Calculated properties

Compound & Space group & System & Method & Calculated band gap [eV] & expt. \\
\hline
ordered CuAlSe0.5S1.5 & #5 & ε_[010] = +2%, uniaxial & B3PW91 & 3.12 & - \\
LaAlSi2 & #164 & - & LDA & 0.00 & - \\
Zn3Ag & #187 & - & HSE06 & 0.00 & Ag0.25Zn0.75 (alloy, P63/mmc): band gap = 0 eV (a metal, no gap) \\
RbC2N2Br & C2/m & -2.25% biaxial strain in the (001) plane, other dimensions held & GW (G0W0 from HSE06) & 8.59 & - \\
Ga2AlP2As & #164 & constrained to the In2AlP2As lattice & HSE06 & 0.00 & - \\
Ti2GaB6 & R-3m & - & r2SCAN+SOC & 0.00 & - \\
ordered In0.5Al0.5P0.25As0.75 & #156 & - & WC & 0.65 & - \\
Ti4Se5 & I4/m & - & HSE06 & 0.00 & - \\